Calculated properties

[r2SCAN meta-GGA] Si, As_Si-F_i, net spin 0 μB at charge +2 and 1 μB at charge +1 (remark: one charge is never the lowest (negative U); the pair isn't bound at some charges): total mass-weighted distortion ΔQ (+2/+1) = 1.50 amu^½ Å, max. atomic displacement, +2/+1 = 0.18 Å